Simulation summary

We ran r2SCAN with HSE06's shift on amorphous Si0.74Ca0.26O0.963N0.518 (remark: a learned potential made the glass) and found that its calculated Tauc optical gap is 5.557 eV and its refractive index at a wavelength of 633 nm is 1.724.